Calculations on the Lu2ZrO5 (10-1) surface (C2/c, #15) with DFT (r2SCAN) yield an E_surf of 1.28 J/m^2.

With DFT (r2SCAN), we obtain for the (13-1) surface of Sc2Ti2O7 (C2/m) an E_surf of 1.16 J/m^2.

With DFT (r2SCAN), we obtain for the K2NaCl3 (10-11) surface (P-3m1, #164) an E_surf of 0.26 J/m^2.

Calculations on the kesterite Cu2ZnSiTe4 (100) surface with DFT (r2SCAN) yield an E_surf of 0.56 J/m^2.

With DFT (r2SCAN), we obtain for the (010) surface of CdAlSbS (Pna21) an E_surf of 0.42 J/m^2.

With DFT (r2SCAN), we obtain for the (100) surface of lanthanum tantalate (LaTaO4) (P4/nbm, #125) an E_surf of 0.75 J/m^2.

Calculations on the BaNd2ZnO5 (101) surface (I4/mcm, #140) with r2SCAN+rVV10 yield an E_surf of 1.46 J/m^2.

Calculations on the (110) surface of Hg2CdTe2Se (Cmc21) with r2SCAN+rVV10 yield an E_surf of 0.26 J/m^2.